{"compound": "In3Ru2La3", "space_group": "C2/m", "method": "DFT (r2SCAN)", "colour CIELAB (L*)": 78, "colour CIELAB (a*)": -3, "colour CIELAB (b*)": 6, "colour CIELAB (C*)": 7}